Calculated properties

compound  space group  method  formation enthalpy [eV atom⁻¹]
LaPdGa2Al  I-4m2  r2SCAN  -0.77
Pt3Au2Ga8  Cmmm  r2SCAN  -0.40
Rb3Lu(BO3)2  P-3m1  r2SCAN  -2.64
CeCuAl  P-62m  r2SCAN  -0.36
Cs2HgU3S8  Cm  r²SCAN+rVV10  -1.46
CsBiBrF3  C2/m  r2SCAN  -2.40
Cs2HfSe3  Cmcm  r²SCAN+rVV10  -1.62
Rb2BiMoO4(PO4)  Ibca  r2SCAN  -2.21